DFT results

- Y-doped tetragonal (P42/nmc) ZrO₂ with Y on 18.8% of cation sites and compensating vacancies on 4.69% of O sites, unstressed, disorder represented by a single Zr₂₆Y₆O₆₁ quasirandom cell: PBEsol (remark: the same calculation in r2SCAN+rVV10 missed its lab check; the tetragonal cell is distorted, and is tetragonal only on average; nearer to cubic than to tetragonal) direction-averaged clamped-strain static permittivity 35.0, lowest principal low-frequency permittivity at constant strain, electronic plus ionic 32.7, middle eigenvalue of the static dielectric tensor at fixed strain 35.3, maximum principal static dielectric constant, strain-clamped 37.0
- pristine TiN(100), reaction CHO2* → CHO* + O* at a full inhibitor layer of HCOOH (bound by HCOOH → CHO2* + ½ H2; 5.6 per nm²), A = 1.78 nm² per cell: RPBE//r²SCAN+rVV10 (remark: r2SCAN+rVV10 missed its lab check on layers' densities and losses; the products may lie far above their lowest places) reaction energy ΔE, products in the adsorbed state 2.31 eV
- NH₂/NH-terminated amorphous Si₃N₄ (4.3 NH₂/nm², 4.3 NH/nm²), reaction [C2H3O2]* + Mo(MeCp)(CO)2(NO) → [C2H3O2]Mo(MeCp)(CO)(NO)* + CO (Mo(MeCp)(CO)2(NO) = dicarbonyl(methylcyclopentadienyl)(nitrosyl)molybdenum) at a full inhibitor layer of acetic acid (bound by AcOH + NH2* → C2H3O2* + NH3; 4.3 per nm²), 10 Pa gas pressure, 1.16 nm² cell: transition-state theory on optB88-vdW//r²SCAN+rVV10 (remark: not checked against measurements; an unconfirmed saddle; its edge-sharing tetrahedra may be unusually reactive; one patch of a glass that a learned potential made; the slab has a lower form; with estimated vibrations) log10 of the net turnover frequency in s⁻¹ at 150 °C, neglecting competing reactions -12.6, log10 of the net turnover frequency in s⁻¹ at 250 °C, neglecting competing reactions -10.5, log10 of the net turnover frequency in s⁻¹ at 350 °C, neglecting competing reactions -9.1
- gas-phase reaction SiMe3(SH) → SiMe3 + SH: a collision-limit estimate on CCSD(T)//PBE0-D3(BJ) (remark: not checked against measurements) log10(k∞,max/s⁻¹) at 200 °C -25.5, log10(k∞,max/s⁻¹) at 300 °C -18.1, log10(k∞,max/s⁻¹) at 400 °C -12.8